SiO2(101) surface (α-cristobalite) bearing 4.9 OH/nm² as single silanols, reaction O-Mo(NMe2)3* → O-MoH(NMe2)2* + MeN=CH2 (β-hydride elimination; following O-H* + Mo(NMe2)4 → O-Mo(NMe2)3* + HNMe2; the grafted Mo is bonded to one O of the surface), surface supercell of 1.63 nm² by r2SCAN+rVV10 (remark: a structure isn't fully relaxed) => formed Mo-H bond length in the final state (FS) 1.72 Å